Computed values

The complex formed by an O vacancy and a Sn-for-Hf substitution in monoclinic hafnium oxide [P21/c] (charge -1, spin 1/2, on the O site with 3 Hf at a mean 2.08 Å, about C1 symmetry, nucleus: O with 3 Hf at 2.08 to 2.14 Å, 2.89 Å from the atom with the most spin) was studied in r2SCAN on HSE06 geometries, where its ¹⁷O quadrupolar coupling constant CQ equals 1.93 MHz and its site spin magnetisation (Voronoi-cell integration) equals 0.030 electrons.
Within r2SCAN on HSE06 geometries, As on Si's site next to B on Si's site in α-quartz SiO2 [P3221] (charge +1, spin 1/2, about C1 symmetry, nucleus: O with 1 B at 1.45 Å and 1 Si at 1.65 Å, 2.2 Å from the atom with the most spin) (remark: HSE06, which gave the structure, may spread the hole too far) is found to have a ¹⁷O quadrupolar coupling constant CQ of 7.96 MHz and a site spin magnetisation (Voronoi-cell integration) of 0.368 electrons.